First-principles data

When germanium replacing silicon complexed with fluorine replacing oxygen (Ge_Si–F_O) in quartz (SiO2) (P3221) (charge 0, spin 1/2, about C1 symmetry, nucleus: O with 2 Si at 1.62 Å, 3.24 Å from the atom with the most spin) is calculated with DD-PBE0 on HSE06 geometries, the ¹⁷O isotropic hyperfine coupling constant is -10.7 MHz, the electron–nuclear dipolar coupling constant T for ¹⁷O (A∥ = A_iso + 2T) is -1.99 MHz, the ¹⁷O quadrupole coupling constant is -5.49 MHz and the net unpaired spin inside the atomic Voronoi polyhedron is 0.024 electrons.